ZnRuP2O7 [P21/c, no. 14], (110)-oriented surface by learned potential, on a structure that it relaxed and DFT didn't → MLIP adsorption energy of H (MLIP-relaxed structure, no DFT relaxation) -0.09 eV
C14 Laves phase Mo2Ni3Si, (11-20)-oriented surface, slab: large by learned potential, on a structure that it relaxed and DFT didn't → MLIP adsorption energy of H (MLIP-relaxed structure, no DFT relaxation) -0.82 eV, MLIP adsorption energy of N (MLIP-relaxed structure, no DFT relaxation) -1.59 eV, ΔE_H* − ΔE_N* (ML potential, geometry relaxed by the same potential and not by DFT) 0.77 eV
SrPd2Si2 [I4/mmm, no. 139], (103)-oriented surface by learned potential, on a structure that it relaxed and DFT didn't → MLIP adsorption energy of H (MLIP-relaxed structure, no DFT relaxation) -0.22 eV, CO adsorption energy from a machine learning potential (structure relaxed with that potential, not DFT) -0.48 eV, MLIP-predicted ΔE_H* − ΔE_CO* on a structure relaxed with the MLIP only 0.25 eV
Mg2FeTi3N6 [P21/m, no. 11], (100)-oriented surface, slab: large by learned potential, on a structure that it relaxed and DFT didn't → MLIP adsorption energy of H (MLIP-relaxed structure, no DFT relaxation) -0.49 eV, OH adsorption energy from a machine learning potential (structure relaxed with that potential, not DFT) -0.08 eV, MLIP-predicted ΔE_H* − ΔE_OH* on a structure relaxed with the MLIP only -0.42 eV